Simulation summary

aqueous Si(GeH$_{3}$)(OH)F-GeH$_{3}$ + HF reaction (Si–Ge cleavage, SiGe cluster model), 3 extra explicit H2O, [etchant] = 1 M, associative pathway
functional: PBE0-D3(BJ)/SMD//B3LYP-D4
remark: this method missed its lab check; the change with temperature is unreliable; ωB97M-V's barriers for Ge and SiGe are far above those from measured etch rates
decadic logarithm of the Eyring–Polanyi rate per bond in s⁻¹ at 80 °C with etchant at 1 mol dm⁻³: 2.0

aqueous Zr(OH)$_{3}$-OZr(OH)$_{3}$ + F⁻ reaction (Zr–O cleavage, ZrO$_{2}$ cluster model), 4 added explicit waters, c(etchant) = 1 mol/L, via initial addition of the new group to the metal
functional: LC-ωPBE-D3(BJ)/SMD//B3LYP-D4
remark: this method missed its lab check; the change with temperature is unreliable; the metal has fewer neighbors than in many solids, so may react far more easily than its film; the metal may hold too few waters; ωB97M-V's barriers on metals are below measured ones; forms with a further bridge, which can be much lower, were left out
decadic logarithm of the Eyring–Polanyi rate per bond in s⁻¹ at 80 °C with etchant at 1 mol dm⁻³: 4.8